{"formula": "Ga2TiO5", "sg": "#15", "xc": "DFT (r2SCAN)", "rms displacement along one axis at 0 K (Ga) [Å]": 0.038, "rms displacement along one axis at 0 K (Ti) [Å]": 0.042, "rms displacement along one axis at 0 K (O) [Å]": 0.054}